Te8WZr (P422) by SevenNet-l3i5 (machine-learned potential) → volume per atom 31.0 Å³/atom
AsCuSiZr (P4/nmm), tin-for-arsenic substitution (SnAs), sublattice concentration 1/8 by r2SCAN+rVV10 → density of states within about 0.4 eV of the Fermi energy 0.196 states/eV per atom